Computed values

Q: What does DFT-PBEsol give for orthorhombic Fe2Si in Fmmm?
A: The density of states within about 0.4 eV of the Fermi level is 0.860 states/eV per atom, the spin polarisation near the Fermi level is 22.66 % and the largest spin moment on one atom is 1.177 μB.

Task: estimate the r2SCAN+rVV10 result for a neutral Ge vacancy defect (v_Ge) (next to 2 Ge and 2 Si) in orthorhombic Si5Ge4Sn in Imm2 (simulation box of 50 atoms).
Answer: theoretical gap between filled and empty levels 0.000 eV

Task: estimate the DFT-PBE result for Ag at the Mg position (Ag_Mg) (site 2 of 3) in monoclinic Mg3PAs in Pm (1/18 substitution) (remark: doubtful: it includes the strain energy of another functional's geometry).
Answer: substitution energy 1.62 eV

Task: estimate the HSE06@PBE result for monoclinic Ga3Al2AsSb4 in Cm.
Answer: theoretical smallest direct gap 1.303 eV

Task: estimate the PET-OMAD-S (machine-learned potential) result for Zn at the Cu position (Zn_Cu) in hexagonal CaCuP in P63/mmc (1/8 substitution).
Answer: substitution energy 0.23 eV

Task: estimate the PW91 result for cubic Cd4SnSiO8 in F-43m.
Answer: theoretical band gap 0.58 eV

Q: What does DFT-r2SCAN give for CoNiH2 in P4/mmm?
A: The theoretical band gap is 0.00 eV.

Q: What does LAK give for Zn substituting for Ga (site 2 of 2) in GaAlN2 in P3m1 (1 in 8) (remark: doubtful: it includes the strain energy of another functional's geometry)?
A: The substitution energy is 2.53 eV.

Q: What does HSE06@PBE give for tetragonal Li2AgNbS4 in P-42m?
A: The theoretical band gap is 3.24 eV.

Q: What does DFT-HSE06 give for Al2SbAs in P-4m2 (remark: doubtful: it includes the strain energy of another functional's geometry)?
A: The energy of mixing from AlAs and AlSb in the F-43m structure is 39.91 meV/atom.

Q: What does DFT-PBEsol give for orthorhombic Pd2SnGe(100) in Pmn21 (d_slab = 5.3 Å) (remark: doubtful)?
A: The density of states within about 0.2 eV of the Fermi level is 0.450 states/eV per atom.

Task: estimate the DFT-PBE result for orthorhombic PbHfS3(010) in Pnma (d_slab = 7.6 Å).
Answer: ionization energy 6.26 eV

Task: estimate the optB88-vdW result for VMoN2 in P-6m2 (remark: doubtful: it includes the strain energy of another functional's geometry).
Answer: energy of formation -0.98 eV/atom

Task: estimate the PBE0@PBE result for La2YAlO6 in R-3.
Answer: theoretical widest gap near the Fermi level 7.954 eV and theoretical gap between filled and empty levels 7.954 eV

Q: What does DFT-PBE give for the neutral O interstitial (O_i) in rhombohedral ZnSiN2 in R3m (28-atom supercell, elemental reference states) (remark: doubtful: it includes the strain energy of another functional's geometry)?
A: The defect formation energy is 0.22 eV.

Q: What does DFT-PBEsol give for Sn at the Al position (Sn_Al) (4-fold site) in a sheet of CuAl2S4 (1/8 substitution)?
A: The substitution energy is 2.12 eV.

Task: estimate the WC result for trigonal Ga3P2As(11-20) in P3m1 (d_slab = 5.8 Å).
Answer: surface energy 0.83 J/m2

Q: What does EAM (force field) give for orthorhombic Fe2CoCu in Pmmm?
A: The volume is 11.7 Å³/atom.

Task: estimate the RPBE result for tetragonal Co2Ni2AlIn3 in I4mm.
Answer: net moment 0.18 μB/atom

Q: What does DFT-PBEsol give for trigonal Al3P2As(11-20) in P3m1 (d_slab = 5.9 Å)?
A: The surface energy is 0.97 J/m2.

Q: What does DFT-PBEsol give for N substituting for O (next to 1 Ir) in KLaIrO4 in I4mm (12.5% N)?
A: The lattice constant a is 3.912 Å, the lattice constant c is 12.54 Å, the mean distance from the doped site to its nearest neighbour is 1.942 Å and the change in volume per atom is 0.589 %.

Task: estimate the DFT-HSE06 result for Nb at the Ti position (Nb_Ti) (6-fold site) in rhombohedral NaBiTi2O6 in R3 (25% Nb doping) (remark: doubtful).
Answer: net spin moment of the cell 1 μB

Q: What does DFT-PBEsol give for rhombohedral Ag4Te3 in R-3m?
A: The energy of formation is 0.02 eV/atom.

Q: What does DFT (LDA) give for monoclinic SnSiGe2(100) in C2/m (H-terminated 6.8 Å slab)?
A: The theoretical smallest direct gap is 0.154 eV.